First-principles data

Within optB88-vdW//rev-vdW-DF2, Co3Si (space group P63/mmc) is found to have a harmonic enthalpy of formation at 298 K of -0.209 eV/atom.
Pt$_3$O$_4$ (space group Pm$\bar{3}$n, no. 223) was studied in RPBE//rev-vdW-DF2 (remark: not checked against measurements; open d shells are described poorly without a U), where its harmonic enthalpy of formation at 298 K (from solid Pt and O2 gas at 1 bar) equals -0.280 eV/atom.
Ir2Si (space group Pnma) was studied in optB88-vdW//rev-vdW-DF2, where its harmonic enthalpy of formation at 298 K equals -0.389 eV/atom.
Within optB88-vdW//rev-vdW-DF2, B2 RhZn (remark: not checked against measurements) is found to have a harmonic enthalpy of formation at 298 K of -0.378 eV/atom.
Within RPBE//rev-vdW-DF2, C14 TiZn$_2$ (remark: not checked against measurements) is found to have a harmonic enthalpy of formation at 298 K of -0.188 eV/atom.
Within r2SCAN+rVV10//rev-vdW-DF2, AlB2-type NbB2 (space group P6/mmm) (remark: not checked against measurements) is found to have a harmonic enthalpy of formation at 298 K of -0.780 eV/atom.
Within RPBE//rev-vdW-DF2, MoAl$_5$ (space group P6$_3$22, no. 182) is found to have a harmonic enthalpy of formation at 298 K of -0.231 eV/atom.
Within r2SCAN+rVV10//rev-vdW-DF2, Ir3Si4 (space group Pnma) is found to have a harmonic enthalpy of formation at 298 K of -0.696 eV/atom.
Within rev-vdW-DF2, B1 HfC (remark: not checked against measurements) is found to have a harmonic enthalpy of formation at 298 K of -1.042 eV/atom.
trigonal V$_6$C$_5$ was studied in optB88-vdW//rev-vdW-DF2 (remark: not checked against measurements), where its harmonic enthalpy of formation at 298 K equals -0.631 eV/atom.
hexagonal Ni$_2$P was studied in r2SCAN+rVV10//rev-vdW-DF2 (remark: not checked against measurements), where its harmonic enthalpy of formation at 298 K (from solid Ni and black phosphorus) equals -0.503 eV/atom.
C36 NbZn$_2$ (space group P6$_3$/mmc, no. 194) was studied in optB88-vdW//rev-vdW-DF2 (remark: not checked against measurements), where its harmonic enthalpy of formation at 298 K equals -0.142 eV/atom.
Within optB88-vdW//rev-vdW-DF2, SiB3 (space group Imma) (remark: not checked against measurements) is found to have a harmonic enthalpy of formation at 298 K of -0.044 eV/atom.
Within r2SCAN+rVV10//rev-vdW-DF2, Sc$_5$Si$_3$ (space group P6$_3$/mcm, no. 193) (remark: counts from a magnetic state of an element, which rev-vdW-DF2 finds nonmagnetic) is found to have a harmonic enthalpy of formation at 298 K of -0.838 eV/atom.
Within rev-vdW-DF2, Ru$_2$Al$_3$ (space group I4/mmm, no. 139) is found to have a harmonic enthalpy of formation at 298 K of -0.667 eV/atom.
Within optB88-vdW//rev-vdW-DF2, MoBr4 (space group C2/m) (remark: not checked against measurements; open d shells are described poorly without a U) is found to have a harmonic enthalpy of formation at 298 K (from solid Mo and Br2 gas at 1 bar) of -0.837 eV/atom.
Within optB88-vdW//rev-vdW-DF2, Ta$_5$N$_6$ (space group P6$_3$/mcm, no. 193) (remark: not checked against measurements) is found to have a harmonic enthalpy of formation at 298 K (from solid Ta and N2 gas at 1 bar) of -1.295 eV/atom.
NiAs-type VP (space group P63/mmc) was studied in rev-vdW-DF2 (remark: not checked against measurements), where its harmonic enthalpy of formation at 298 K (from solid V and black phosphorus) equals -0.848 eV/atom.
Within r2SCAN+rVV10//rev-vdW-DF2, Ti$_7$Br$_{16}$ (space group Pnnm, no. 58) (remark: not checked against measurements; has imaginary modes; open d shells are described poorly without a U) is found to have a harmonic enthalpy of formation at 298 K (from solid Ti and Br2 gas at 1 bar) of -1.603 eV/atom.
RuAl$_6$ (space group Cmcm, no. 63) was studied in rev-vdW-DF2 (remark: has imaginary modes), where its harmonic enthalpy of formation at 298 K equals -0.315 eV/atom.
Within rev-vdW-DF2, Cu$_2$P$_7$ (space group C2/m, no. 12) (remark: not checked against measurements) is found to have a harmonic enthalpy of formation at 298 K (from solid Cu and black phosphorus) of -0.113 eV/atom.
Within optB88-vdW//rev-vdW-DF2, VCl$_5$ (space group P$\bar{1}$, no. 2) (remark: not checked against measurements; has imaginary modes) is found to have a harmonic enthalpy of formation at 298 K (from solid V and Cl2 gas at 1 bar) of -1.232 eV/atom.
Within r2SCAN+rVV10//rev-vdW-DF2, high-pressure orthorhombic WO$_2$ (remark: not checked against measurements) is found to have a harmonic enthalpy of formation at 298 K (from solid W and O2 gas at 1 bar) of -2.134 eV/atom.
Within r2SCAN+rVV10//rev-vdW-DF2, fluorite-type ScH$_2$ (remark: not checked against measurements; counts from a magnetic state of an element, which rev-vdW-DF2 finds nonmagnetic) is found to have a harmonic enthalpy of formation at 298 K (from solid Sc and H2 gas at 1 bar) of -0.761 eV/atom.